Simulation summary

the aqueous cleavage of the Si-N bond of Si(NH2)3-NHBH2 (a cluster model of SiBN) by HF with H3O⁺ (3 further explicit waters, etchant at 1 mol/L, its parts already together, associative path) was studied in r²SCAN-D4/SMD//B3LYP-D4 (remark: this method missed its lab check), where its Gibbs energy of the reactant complex relative to the separated reactants (25 °C) equals -29.9 kJ/mol, its Gibbs energy of the first transition state relative to the separated reactants (Si-O forms, 25 °C) equals -20.7 kJ/mol, its Gibbs energy of the first intermediate relative to the separated reactants (adduct, 25 °C) equals -48.5 kJ/mol, its Gibbs energy of the second intermediate relative to the separated reactants (adduct, 25 °C) equals -98.7 kJ/mol, its Gibbs energy of the third transition state relative to the separated reactants (2 H transfers, 25 °C) equals -84.2 kJ/mol and its Gibbs energy of the third intermediate relative to the separated reactants (adduct, 25 °C) equals -95.2 kJ/mol. Within LC-ωPBE-D3(BJ)/SMD//B3LYP-D4, the aqueous Ge(SiH3)(OH)2-SiH3 + NH3 reaction (Ge–Si cleavage, SiGe cluster model) (3 further explicit waters, etchant at 1 mol/L, direct path with no adduct) (remark: this method missed its lab check) is found to have a Gibbs energy of the reactant complex relative to the separated reactants (25 °C) of 21.0 kJ/mol, a Gibbs energy of the intermediate relative to the separated reactants (with the bond broken and a new group on the center, 25 °C) of 148.8 kJ/mol, a Gibbs energy of the second transition state relative to the separated reactants (H transfer, 25 °C) of 147.5 kJ/mol and a Gibbs energy of the product complex relative to the separated reactants (25 °C) of 25.3 kJ/mol.